| formula | space group | method | Debye temperature from elastic wave velocities [K] |
|---|---|---|---|
| tetragonal RhW | P4/mmm, #123 | DFT (PBEsol) | 437.9 |
| hexagonal AgGaSc | P-6m2, #187 | DFT (PBEsol) | 345.3 |
| Rb3CdH5 | I4/mcm | DFT (PBEsol) | 212.6 |
| rhombohedral BaO8S2Sr | R-3, #148 | DFT (PBEsol) | 321.1 |
| Na2AgNbO4 | I-42m | DFT (PBEsol) | 250.4 |
| triclinic BeCsI5Mg | P1, #1 | DFT (PBEsol) | 88.70 |
| InAsO3 | R3m | DFT (PBEsol) | 285.8 |
| tetragonal HgMgP4PbSn | I-4, #82 | DFT (PBEsol) | 243.4 |
| K4AuBr2Cl | P2/m | DFT (PBEsol) | 156.1 |
| orthorhombic Co2MoNb2Ta | Cmmm, #65 | DFT (PBEsol) | 342.0 |
| orthorhombic MgScZn4 | Pmmm, #47 | hybrid DFT (HSE06) | 370.1 |
| rhombohedral Cu3S3TeV | R3m, #160 | LDA+U | 284.6 |